DFT results

compound  space group  case  functional  interatomic distance of the most elongated Al-O neighbor pair at 0% average linear strain [Å]  interatomic distance of the most elongated Al-O neighbor pair at 0.8% average linear strain [Å]  interatomic distance of the most elongated Al-O neighbor pair at 2% average linear strain [Å]  interatomic distance of the most elongated Al-O neighbor pair at 4% average linear strain [Å]  interatomic distance of the most elongated Al-O neighbor pair at 6% average linear strain [Å]  interatomic distance of the most elongated Al-O neighbor pair at 8% average linear strain [Å]
alumina (Al2O3)  R-3c  α-Al2O3 structure type, subjected to tensile hydrostatic stress  r2SCAN  1.855  1.870  1.893  1.931  1.968  2.007